| formula | symmetry | functional | remark | E_form [eV per atom] | experiment |
|---|---|---|---|---|---|
| NaEuZn2 | P4/mmm | SevenNet-l3i5 (machine-learned potential) | not the ground state | -0.1 | - |
| TiAlNb5Ru7 | Amm2 | DFT-PBE | - | -0.4 | - |
| ZnTe | R3m | DFT (r2SCAN) | - | -0.6 | ZnTe (zincblende (B3), F-43m): formation enthalpy -120 kJ/mol (298 K) |
| MnS2 | Pa-3 | DFT-PBEsol | - | -0.6 | MnS2 (hauerite, Pa-3): formation enthalpy -223.8 kJ/mol (298 K) |
| VTaGe2Si2 | C2 | rSCAN | doubtful: it includes the strain energy of another functional's geometry | -0.2 | - |
| InGa2BSb4 | P3m1 | DFT (LDA) | - | 0.2 | - |
| Ag2GaAlO4 | P-3m1 | DFT-PBEsol | - | -1.7 | - |
| LaMg2Ge2 | P-3m1 | DFT-PBE | - | -0.5 | - |
| BiSbSe2Te | R3m | r2SCAN+D3(BJ) | doubtful: it includes the strain energy of another functional's geometry | -0.3 | - |
| CdZn2Ga2O6 | R3m | DFT (r2SCAN) | doubtful: it includes the strain energy of another functional's geometry | -1.7 | - |
| IrCuAl | Fmmm | DFT (r2SCAN) | doubtful: it includes the strain energy of another functional's geometry | -0.1 | - |
| Pb2ZrTiO6 | P4mm | DFT-PBE | - | -2.4 | - |